Crystal & System & Theory & Remark & Result \\
\hline
Cl interstitial in amorphous In-Ga-Zn-O (In:Ga:Zn = 2:3:1) & at a site where it relaxes in charge state -1 to a chloride ion with Cl–In bond lengths of 2.48, 2.70 and 2.76 Å, Fermi level at the CBM, relative to ½Cl$_{2}$ & HSE06 (relaxed in HSE06) & a learned potential made the glass; not checked against measurements; one site in one model & energy required to form the defect in charge state -1 -0.63 eV \\
one Co atom on free-standing pristine monolayer 1H-WS2 & where it lands & r2SCAN+rVV10 & this method missed its lab check & d$_{⊥}$ from the sheet mid-plane 2.52 Å \\